{"formula": "ordered NiSi0.25Ge0.75", "sg": "Pmn21, No. 31", "case": "uniaxial strain ∥ [001]: +3%, transverse dimensions constant", "xc": "SCAN", "DOS within ~0.4 eV of EF [states/eV per atom]": 0.327}
{"formula": "B2AsSb", "sg": "R3m, No. 160", "xc": "PET-MAD-S 1.6 (machine-learned potential)", "average volume per atom [A^3/atom]": 15.9}
{"formula": "HfMo2N3", "sg": "Cm, No. 8", "xc": "DFT-PBE", "DOS within ~0.4 eV of EF [states/eV per atom]": 0.289}
{"formula": "SiGe7", "sg": "Amm2", "case": "+1.2% shear strain between [100] and [010]", "xc": "Tersoff (force field)", "strain energy Es [meV atom⁻¹]": 0.458, "τ [GPa]": 0.548}